Calculated properties

3C-SiC (F-43m), Ni replacing Si (NiSi), defect density 1e20 cm-3, -1 charge state, 3 unpaired spins, electron-phonon scattering not included by r2SCAN + T-matrix and Boltzmann transport (remark: this method missed its lab check on dopants that give free carriers; the defect's scattering is probably a little low; leaves out scattering by the defect's spin or reorientation; may not be converged in the phonon mesh) -> thermal conductivity (lattice part, 200 K) 395 W m-1 K-1, thermal conductivity (lattice part, 400 K) 197 W m-1 K-1, thermal conductivity (lattice part, 600 K) 137 W m-1 K-1